With PET-OMat-S (machine-learned potential), we obtain for Zr₂CdN (R3̄m, no. 166) a bulk modulus of 107 GPa.

Calculations on tantalum(IV) selenide (P6̄m2, no. 187) (-3% biaxial strain in the (0001) plane, other dimensions held) with rVV10 yield a density of states within about 0.4 eV of the Fermi level of 0.667 states/eV per atom, an energy relative to the unstrained cell of 26.61 meV/atom and a mean in-plane stress, positive in tension of -6.490 GPa.

Calculations on Ir₆SiGe (I4̄2m, no. 121) with r²SCAN+SOC yield a volume of 14.0 Å³/atom.

With rVV10, we obtain for Ge₂Sn₃S₄Se₆ (P3m1, no. 156) a lowest optical phonon at the zone centre (negative if imaginary) of 13.07 cm⁻¹.

With DFT-PBEsol, we obtain for In3GaAl2N6 (P3m1) (+1.2% biaxial strain in the (0001) plane) (remark: without LO-TO splitting) a highest zone-center phonon frequency of 769 cm-1.

With hybrid DFT (HSE06), we obtain for ZnAgAu₂ (P4/mmm, no. 123) a lowest optical phonon at the zone centre (negative if imaginary) of 64.35 cm⁻¹.

Calculations on Cu₃Pt (R3̄m, no. 166) (on the lattice of PtNi3) with HSE12s yield a calculated band gap of 0.00 eV. In the lab, unstrained Cu3Pt (disordered fcc (A1), Fm-3m) shows a band gap of 0 eV (metallic, no gap).

With mTASK, we obtain for Mg2PbSiP4 (I-4) a mean electron effective mass of 0.39 m_e.

Calculations on K2Na2Mg3ZnP4 (Fmm2) with hybrid DFT (HSE06) yield a bulk modulus of 32 GPa.

Calculations on Zn₄Mg₃S₇ (R3m, no. 160) with PET-OMat-S (machine-learned potential) yield a volume of 21.4 Å³/atom.

With DFT (LDA), we obtain for Sb₄AlNAs₄ (I4̄, no. 82) a lowest optical phonon at the zone centre (negative if imaginary) of 52.55 cm⁻¹.

Calculations on AlIr₂Ti (Fm3̄m, no. 225) (on the lattice of TiCo2Al) with SOGGA yield a lowest optical phonon at the zone centre (negative if imaginary) of 154.7 cm⁻¹.

Calculations on KAuSi2 (P4/mmm) with optPBE-vdW (remark: without LO-TO splitting) yield a highest zone-center phonon frequency of 690 cm-1.

With DFT (r2SCAN), we obtain for CaBaSbF (P4/nmm, no. 129) a mean electron effective mass of 0.74 m_e.

Calculations on MnSr₂O₂Cl₂ (I4/mmm, no. 139) (+1.6% uniaxial strain along [001], other dimensions held) with r²SCAN+rVV10 yield a net magnetic moment of 0.71 μB/atom.

With PET-OMAD-S (machine-learned potential), we obtain for Ga₂In₂AsP₃ (C2, no. 5) a formation energy of -0.28 eV/atom.